optB88-vdW//r2SCAN+rVV10 gives the reaction N-H* + MoCl5 → N-MoCl4* + HCl at a full inhibitor layer of 1,2-ethanedithiol (bound by ethanedithiol + NH2* → C2H5S2* + NH3; 3.4 per nm²), less one molecule per cell, on amorphous Si3N4 with surface densities of 4.3 NH2 and 4.3 NH per nm² (1.16 nm² cell) (remark: not checked against measurements; its edge-sharing tetrahedra may be unusually reactive; one patch of a glass that a learned potential made; the reference layer relaxed to a lower form; the slab has a lower form) a reaction energy (from the separated reactants to the adsorbed products) of -0.52 eV.

ωB97M-V//ωB97X-D3(BJ) gives the gas-phase reaction Ga(CH3)3 + N2H4 → Ga(NH2NH)(CH3)2 + CH4 a Eckart tunneling factor at the highest transition state (100 °C) of 6.8, a Eckart tunneling factor at the highest transition state (200 °C) of 2.9, a Eckart tunneling factor at the highest transition state (300 °C) of 2 and a Eckart tunneling factor at the highest transition state (400 °C) of 1.6.